First-principles data

* Si-site vacancy close to the SiO2/4H-SiC interface, model 4 with SiO2 on both polar faces, 6.4 Å into the 4H-SiC from interface 2, the C face, (000-1), of 4H-SiC against SiO2, at a site bonded to 4 C: TASK (remark: one site in one model; the same calculation in HSE06 missed its lab check) effective correlation energy U (negative for negative-U behavior), charge state -2 0.40 eV, effective correlation energy U (negative for negative-U behavior), charge state -3 0.50 eV
* interstitial H near the interface of pseudomorphic Al0.5Ga0.5N on GaN(0001), 5.3 Å into the GaN from interface 1, the Ga face, (0001), of GaN against Al0.5Ga0.5N, bonded to 1 N at charge +1, bonded to 3 Ga at charge -1: hybrid DFT (HSE06) (remark: one site in one model; its depth differs with its charge; this method missed its lab check) effective correlation energy U (negative for negative-U behavior), charge state 0 -1.76 eV
* interstitial hydrogen near the HfO2/Ge(001) heterointerface, 0.1 Å into the Ge from interface 2, the lower (001) face of Ge against HfO2, bonded to 1 O at charge +1, bonded to 1 O at charge -1: HISS (remark: one site in one model; includes a wider rearrangement of the stack; the H stays a proton, with its electrons on the stack's own atoms; its depth differs with its charge; the same calculation in HSE06 missed its lab check) effective correlation energy U (negative for negative-U behavior), charge state 0 -2.26 eV
* tantalum substituting for hafnium near the interface of amorphous HfO2 on amorphous SiO2, 0.1 Å into the amorphous HfO2 from interface 2, at a site bonded to 7 O: hybrid DFT (HSE06) (remark: one site in one model; includes a wider rearrangement of the stack; this method missed its lab check) effective correlation energy U (negative for negative-U behavior), charge state 0 -0.40 eV
* nitrogen substituting for oxygen near the interface of amorphous HfO2 on amorphous InGa3Zn2O8, 5.5 Å into the amorphous HfO2 from interface 1, at a site bonded to 4 Hf: DFT (r2SCAN) (remark: one site in one model; includes a wider rearrangement of the stack; not converged with the cell's size; the same calculation in HSE06 missed its lab check) effective correlation energy U (negative for negative-U behavior), charge state +4 0.37 eV, effective correlation energy U (negative for negative-U behavior), charge state +3 -0.31 eV
* O_i near the a-HfO2/a-In3GaZn2O8 interface, 4.3 Å into the amorphous In3GaZn2O8 from interface 2, bonded to 2 In + 2 Zn at charge +2, bonded to 3 In + 1 Zn at charge -2: hybrid DFT (HSE06) (remark: one site in one model; includes a wider rearrangement of the stack; not converged with the cell's size; this method missed its lab check) effective correlation energy U (negative for negative-U behavior), charge state -1 -0.94 eV
* V_As near the Al2O3/In0.5Ga0.5As(110) interface, 7.1 Å into the In0.5Ga0.5As from interface 1, the upper (110) face of In0.5Ga0.5As against Al2O3, at a site bonded to 2 Ga + 2 In: DFT (r2SCAN) (remark: one site in one model; the same calculation in HSE06 missed its lab check) effective correlation energy U (negative for negative-U behavior), charge state +1 1.22 eV, effective correlation energy U (negative for negative-U behavior), charge state 0 -0.21 eV
* nitrogen substituting for oxygen near the interface of amorphous SiO2 on amorphous InGaZnO4, 3.0 Å into the amorphous InGaZnO4 from interface 1, at a site bonded to 1 Ga + 1 In + 2 Zn: DFT (r2SCAN) (remark: one site in one model; includes a wider rearrangement of the stack; not converged with the cell's size; its depth differs with its charge; the same calculation in HSE06 missed its lab check) effective correlation energy U (negative for negative-U behavior), charge state +1 1.06 eV, effective correlation energy U (negative for negative-U behavior), charge state 0 -0.37 eV
* P vacancy near the pseudomorphic In0.5Ga0.5P/GaAs(001) interface, 0.7 Å into the In0.5Ga0.5P from interface 1, at a site bonded to 3 Ga + 1 In: TASK (remark: one site in one model; the same calculation in HSE06 missed its lab check) effective correlation energy U (negative for negative-U behavior), charge state +2 -0.33 eV, effective correlation energy U (negative for negative-U behavior), charge state +1 1.20 eV
* V_As near the HfO2/GaAs(110) interface, 7.1 Å into the GaAs from interface 1, the upper (110) face of GaAs against HfO2, at a site bonded to 4 Ga: hybrid DFT (HSE06) (remark: one site in one model; this method missed its lab check) effective correlation energy U (negative for negative-U behavior), charge state +2 -0.40 eV, effective correlation energy U (negative for negative-U behavior), charge state +1 1.07 eV, effective correlation energy U (negative for negative-U behavior), charge state 0 -0.20 eV
* N_O in a-InGaZnO4 (cooling rate 270 K/ps), at an O site originally bonded to Ga at 1.87 Å, Ga at 1.92 Å, In at 2.18 Å, Zn at 2.22 Å: DD-PBE0 (remark: a learned potential made the glass; not checked against measurements, and a related check on crystals missed; a single hole may be bound too weakly; one site in one model; may include the glass's own relaxation; includes a lasting rearrangement of the glass) U_eff -0.37 eV
* O vacancy near the interface of amorphous SiO2 on monolayer MoS2, 3.5 Å into the amorphous SiO2 from interface 2, at a site bonded to 2 Si: TASK (remark: one site in one model; includes a wider rearrangement of the stack; not converged with the cell's size; the same calculation in HSE06 missed its lab check) effective correlation energy U (negative for negative-U behavior), charge state +1 -0.82 eV